| Formula | Space group | System | Method | Percentage contribution of four-phonon processes to the scattering of heat-carrying phonons | Percentage of lattice thermal conductivity from wave-like tunnelling |
|---|---|---|---|---|---|
| monoclinic LaP₅O₁₄ | P2₁/c | temp. 300 K | r²SCAN | 9 | 38 |
| P2O5 | Fdd2 | at 600 K | r²SCAN | 11 | 21 |